WF6 on unpassivated IrO2(110), molecularly adsorbed at 0.83 per nm² | r2SCAN+rVV10 (remark: partly dissociated, with a bond stretched by over 18%; the thin slab distorts) | shortest F_ads–Ir_surf bond distance 1.99 Å | shortest W_ads–O_surf bond distance 1.96 Å | largest-magnitude change in W-F bond length on adsorption (signed) 0.413 Å
WF6 on chlorinated α-Al2O3(0001) whose surface carries 5.1 terminal Cl and 5.1 bridging OH groups per square nanometre, molecularly adsorbed at 0.73 per nm² | r2SCAN+rVV10 (remark: not checked against measurements; at best metastable, as a reacted form is lower in r2SCAN+rVV10) | Ead (negative values indicate attraction to the surface) -0.26 eV
gaseous Hf(MeCp), name: (methylcyclopentadienyl)hafnium | G0W0@ωB97X-D3(BJ)//ωB97X-D3(BJ) (remark: not checked against measurements) | IE of occupied level 7, numbered from the top with degenerate levels merged 13.1 eV | IE of occupied level 8, numbered from the top with degenerate levels merged 13.4 eV | IE of occupied level 9, numbered from the top with degenerate levels merged 13.8 eV | IE of occupied level 10, numbered from the top with degenerate levels merged 14.8 eV | IE of occupied level 11, numbered from the top with degenerate levels merged 14.8 eV | IE of occupied level 12, numbered from the top with degenerate levels merged 17.0 eV
amorphous Ga-Zn-O with Ga:Zn = 5:1, Zn atom (bonded to 5 O; to 4 O without the defect; 3.83 Å from the defect) at an O vacancy holding one H (charge -1; as H on metal; the missing O was bonded to 3 Ga; nearest metals Ga at 1.8 Å, Ga at 1.8 Å, Ga at 2.5 Å, Ga at 3.4 Å and Ga at 3.7 Å) | r²SCAN (remark: not checked against measurements; a learned potential made the glass; metals trap two of the electrons; without the cell's charged background, about 0.2 eV higher per unit of positive charge; with the core hole its sign may differ) | initial-state Zn 1s core-level binding energy shift relative to the Zn average in the defect-free film -0.11 eV | change in the atom's initial-state Zn 1s binding energy on introducing the defect 0.07 eV